Relaxed structures from a DFT study of the gas-phase ligand exchange Ti(CH3)Cl3 + Al(N(CH3)2)3 → Ti(N(CH3)2)(CH3)Cl2 + Al(N(CH3)2)2Cl

They can include metastable forms and fragments. Learned potentials proposed many of the starting structures.

A free molecule (3 C, 2 Cl, 9 H, 1 N and 1 Ti atoms, singlet), relaxed in ωB97X-D3(BJ):
16
pbc="F F F"
Ti 0.029 1.33 -0.298
C -0.83 0.639 -2.022
H -0.209 -0.147 -2.481
H -1.829 0.231 -1.797
H -0.925 1.486 -2.722
C -0.514 -0.612 1.87
H -1.066 -1.549 1.678
H 0.174 -0.783 2.717
H -1.235 0.165 2.159
N 0.223 -0.201 0.687
C 1.206 -1.168 0.22
H 0.719 -2.124 -0.045
H 1.728 -0.791 -0.673
H 1.967 -1.36 0.997
Cl -1.421 2.713 0.624
Cl 1.983 2.171 -0.914

The products' complex (1 Al, 7 C, 3 Cl, 21 H, 3 N and 1 Ti atoms, singlet), relaxed in ωB97X-D3(BJ):
36
pbc="F F F"
Ti -0.399 -2.169 0.365
C 1.024 -3.272 -0.543
H 1.008 -3.068 -1.623
H 0.787 -4.329 -0.348
H 2.007 -3.015 -0.122
Cl 2.263 -0.045 -1.518
Cl -2.263 -3.204 -0.326
Cl -0.421 -3.089 2.409
Al 0.541 0.53 -0.387
C -0.199 0.14 2.317
H -0.154 -0.475 3.228
H 0.186 1.149 2.542
H -1.257 0.234 2.036
N 0.59 -0.488 1.238
C 1.939 -0.774 1.765
H 2.41 0.158 2.121
H 2.58 -1.192 0.98
H 1.879 -1.485 2.604
C -0.782 2.98 0.395
H -1.392 3.595 -0.298
H -1.467 2.275 0.888
H -0.399 3.664 1.179
N 0.291 2.297 -0.296
C 1.186 3.244 -0.939
H 1.999 2.722 -1.463
H 1.645 3.934 -0.204
H 0.651 3.868 -1.683
C -2.22 0.01 -0.7
H -3.022 -0.661 -1.044
H -2.364 0.169 0.377
H -2.322 0.985 -1.206
N -0.899 -0.587 -0.984
C -0.863 -0.959 -2.411
H -1.634 -1.715 -2.629
H -1.051 -0.071 -3.038
H 0.122 -1.356 -2.682

The reactants' complex (1 Al, 7 C, 3 Cl, 21 H, 3 N and 1 Ti atoms, singlet), relaxed in ωB97X-D3(BJ):
36
pbc="F F F"
Ti 1.298 1.598 1.714
C 0.681 2.149 -0.556
H -0.253 2.385 -1.104
H 1.481 2.026 -1.299
H 0.883 3.097 -0.036
Cl -0.357 2.913 2.332
Cl 1.987 1.09 3.765
Cl 3.312 2.174 0.987
Al -0.092 0.264 -0.398
C 1.846 -1.171 1.271
H 2.22 -1.414 2.278
H 1.528 -2.089 0.752
H 2.663 -0.723 0.694
N 0.705 -0.24 1.371
C -0.312 -0.752 2.311
H -0.724 -1.697 1.924
H -1.134 -0.033 2.406
H 0.142 -0.926 3.298
C 2.041 -0.754 -2.024
H 2.218 -0.461 -3.079
H 2.607 -0.043 -1.401
H 2.503 -1.754 -1.887
N 0.632 -0.739 -1.697
C -0.15 -1.529 -2.626
H -1.225 -1.42 -2.423
H 0.098 -2.61 -2.573
H 0.019 -1.211 -3.674
C -2.611 -0.982 -0.094
H -3.41 -1.061 -0.859
H -1.947 -1.852 -0.232
H -3.103 -1.096 0.895
N -1.876 0.261 -0.201
C -2.734 1.407 -0.002
H -3.558 1.438 -0.744
H -3.204 1.407 1.004
H -2.173 2.349 -0.09
